| Compound | Symmetry | System | Functional | Result |
|---|---|---|---|---|
| monoclinic NaTaOCl4 | No. 5 | -2.4% biaxial strain in (100), no Poisson relaxation | HSE06+D3(BJ) | lowest optical phonon frequency at Γ (imaginary shown as negative) 37.49 cm⁻¹ |
| B19 MoRh | - | [100]–[001] shear strain: +1.5% | DFT-PBEsol | lowest optical phonon frequency at Γ (imaginary shown as negative) 90.81 cm⁻¹ |
| orthorhombic CoPtSi2 | No. 31 | - | SevenNet-l3i5 (machine-learned potential) | lowest optical phonon frequency at Γ (imaginary shown as negative) 51.51 cm⁻¹ |
| hexagonal Nb3Mo3Ge2Si | No. 189 | - | DFT-PBEsol | lowest optical phonon frequency at Γ (imaginary shown as negative) 114.2 cm⁻¹; phonon-induced electrical resistivity parallel to the basal plane at 300 K 86.87 μΩ-cm; phonon-limited resistivity along the c axis at 300 K 38.73 μΩ-cm; electron-phonon interaction constant lambda 0.344; electronic MFP λ_e (T = 300 K) 4.540 nm |